LuKP2S6 (P312) by HSE06 → computed min. direct gap 4.08 eV
B8Se12S3I6 (P6_3/m) by HSE06 → computed min. direct gap 2.14 eV